Within HSE06, the Al–vacancy complex (Al_La–V_O) in A-type La2O3 (charge +1, spin 1/2, on the O site with 6 La at a mean 2.73 Å, about Cs symmetry, nucleus: La with 6 O at 2.34 to 2.70 Å, with the most spin) (remark: the isotropic part lacks core polarization) is found to have a principal ¹³⁹La hyperfine coupling of smallest magnitude of 202 MHz, a lanthanum-139 principal hyperfine constant A_2 (second largest in magnitude) of 203 MHz and a largest-magnitude principal value of the ¹³⁹La hyperfine tensor of 293 MHz.